Computed values

Q: What does DLPNO-CCSD(T)/CBS//B3LYP-D4 plus ωB97M-V/SMD solvation give for aqueous hydrolysis of Si(OH)₃-OH at the Si–O linkage (no added explicit waters, c(etchant) = 1 mol dm⁻³, via an associative pathway) (remark: this method missed its lab check)?
A: The G(reactant complex) − G(separated reactants) at 25 °C is 6.7 kJ mol⁻¹, the ΔG of TS1 for Si-O bond formation at 25 °C with respect to the separate reactants is 109.5 kJ mol⁻¹, the free energy ΔG of the reaction intermediate referenced to infinitely separated reactants (adduct, 25 °C) is 104.8 kJ mol⁻¹, the ΔG‡ of the second TS (Si–O scission with H transfer, 25 °C) measured from the separated reactants is 148.4 kJ mol⁻¹ and the relative free energy of the product complex (PC) at 25 °C, with the sum of the isolated reactants set to zero is 8.0 kJ mol⁻¹.

Task: estimate the DFT (r2SCAN) result for Ga-doped polar orthorhombic Hf₀.₂₅Zr₀.₇₅O₂ (Pca2₁) with Ga on 6.25% of cation sites and charge-compensating vacancies on 1.56% of O sites (zero stress, single Zr₂₃Hf₇Ga₂O₆₃ SQS cell, homogeneous polarization switching with polar and spacer layers interchanged) (remark: not checked against measurements).
Answer: polarization switching barrier 33.1 meV per formula unit, energy of the switched state relative to the initial state, with the dopant sites unchanged 21.6 meV per formula unit and switched charge density along c divided by two (P_s) 41.7 μC/cm²

Task: estimate the DFT-PBEsol result for the band of the bend of OH bonded to two Al (the 3rd highest in wavenumber of 4 such; 4 modes per cell) at the reacting site after the step O-H* + MoCl5 → O-MoCl4* + HCl on hydroxylated α-Al2O3(0001), with 15.3 bridging OH per nm² (1.4 nm² cell) (remark: such values missed their lab check in r2SCAN+rVV10; the product may have lower forms).
Answer: intensity-weighted ⟨ν̃_harm⟩ 859 cm⁻¹

Task: estimate the r²SCAN molecular dynamics result for a PKA on the Sb sublattice of gallium antimonide (space group F-43m, no. 216) (primary knock-on atom with 4 bonds to Ga, given 13.1 eV of kinetic energy along [1 0.08 0.09], 55° from head-on with a bonded neighbor, aimed 1.6 Å wide of the Ga atom 4.8 Å ahead, one 144-atom simulation at 0 K).
Answer: ΔE_pot at 866.12 fs (relative to the pristine crystal) 7.28 eV, ΔE_pot at 1293.57 fs (relative to the pristine crystal) 4.08 eV and ΔE_pot at 1938.57 fs (relative to the pristine crystal) 3.52 eV

Q: What does r²SCAN+rVV10 + SOC give for intralayer B interstitial in free-standing monolayer 1T-HfS₂ (remark: a carrier spreads over the cell; such values missed their lab check)?
A: The (0/+) level relative to the valence band maximum is 1.30 eV, the (0/+) level's depth below the conduction band minimum is 0.26 eV, the (+1/0) transition level referenced to vacuum is -5.34 eV, the (-/0) level relative to the valence band maximum is 1.64 eV, the (-/0) level's depth below the conduction band minimum is -0.08 eV and the (0/-1) transition level referenced to vacuum is -5.00 eV.

Q: What does hybrid DFT (HSE06) give for the B_Ga-Al_Ga associate in wurtzite gallium(III) nitride (space group P6₃mc, no. 186) (charge +1, spin 1/2, about Cs symmetry, nucleus: Ga with 4 N at 1.93 to 1.95 Å, 1.94 Å from the atom with the most spin, mean of 2 alike) (remark: the isotropic part lacks core polarization)?
A: The smallest-magnitude principal value of the ⁶⁹Ga hyperfine tensor is -96.1 MHz, the ⁶⁹Ga principal hyperfine coupling constant (second largest in magnitude) is -97.5 MHz and the largest-magnitude principal value of the ⁶⁹Ga hyperfine tensor is -98.5 MHz.

Q: What does HSE06-D3(BJ)//r²SCAN+rVV10 give for the etch step *Sn + *OH + HBr(g) → *Sn-Br + H2O(g) (HBr turning OH into H2O; once the site has reacted with 1 HBr) on pristine (110) facet of rutile-phase SnO₂ (1.29 nm² supercell) (remark: not checked against measurements; sensitive to the slab's thickness)?
A: The reaction energy from separated reactants to separated products is 0.72 eV, the rxn energy (sep. reactants → sep. products, best site found) is -0.11 eV and the reaction energy from separated reactants to adsorbed products is -1.34 eV.

Q: What does r²SCAN ΔSCF give for a Ga atom (with a share of the trapped electrons; neighbours O at 1.86, 1.88 and 2.03 Å; nearest metal Ga at 2.48 Å; 1.64 Å from the defect) at an O vacancy holding one H (charge -1; as H on metal; the missing O was bonded to 1 In, 2 Ga and 1 Zn; nearest metals Ga at 1.6 Å, Ga at 1.6 Å, Zn at 2.1 Å, In at 2.1 Å and In at 3.7 Å) in amorphous mixed oxide of indium, gallium and zinc in the atomic proportions 2:1:1 (remark: not checked against measurements; a learned potential made the glass; it may ionize in a larger cell; metals trap two of the electrons, and in HSE06 such forms are almost never as stable as charge +1; without the cell's charged background, about 0.2 eV higher per unit of positive charge)?
A: The XPS chemical shift ΔE_b of the Ga 2p level relative to its mean in the defect-free film is -0.35 eV.